First-principles data

crystal	space group	case	method	work function [eV]
W4Re	R-3m	(0001) surface, 4.5 Å film	DFT (LDA)	4.2
(0 1 0)-oriented intermetallic AuCuSn$_{8}$ surface	C222	12.2 Å film	DFT-PBE	4.0